Calculated properties

Within rev-vdW-DF2, HCHO adsorbed on Ir(111) precovered with 13.6 F per nm² (1.03 nm² cell) is found to have a minimum bond length from adsorbed-species oxygen to surface iridium of 2.06 Å, a r_max(C–H), adsorbate-internal bonds of 1.11 Å and an internal C-O bond length of the adsorbate of 1.23 Å.